Calculated properties

| Formula | Case | Functional | Remark | q_IAO(Ga) in the ground state [e] |
|---|---|---|---|---|
| fully strained Al0.25Ga0.75N on (0001) GaN | Ga atom (bonded to 3 N at 1.93 to 1.94 Å; 2.0 Å from the defect's centre; 6.2 Å into the GaN from the interface at the Ga face (0001) of GaN) at an N vacancy (charge +1; 6.2 Å into the GaN from the interface at the N face (000-1) of GaN) in a stack | HSE | one small model of the interface; the alloy is an ordered stand-in | 0.69 |
| amorphous In3GaZn2O8 capped with amorphous HfO2 | Ga atom (bonded to 4 O at 1.79 to 1.94 Å; 2.4 Å from the defect's centre; 1.1 Å into the amorphous In3GaZn2O8 from the interface) at an O vacancy (charge +2; 0.5 Å into the amorphous In3GaZn2O8 from the interface) in a stack | HSE | one small model of the interface; includes a wider rearrangement of the stack | 1.00 |
| HfO2 layer on the (110) surface of GaAs | Ga atom (bonded to 1 O at 2.04 Å and 3 As at 2.42 to 2.49 Å; 2.4 Å from the defect's centre; 1.1 Å into the GaAs from the interface) at an As dangling bond (backed by three Ga) (charge -1; 0.7 Å into the GaAs from the interface) in a stack | HSE | one small model of the interface | 0.26 |
| Al2SiO5 on GaN(0001) | Ga atom (bonded to 3 N at 1.89 to 1.91 Å and 1 Cl at 2.40 Å; bonded to the added Cl; 1.2 Å into the GaN from the interface at the Ga face (0001) of GaN) at a Ga dangling bond (backed by three N) with added Cl (charge +2; at the interface at the Ga face (0001) of GaN) in a stack | HSE | one small model of the interface; includes a wider rearrangement of the stack; atoms move off their sites | 0.85 |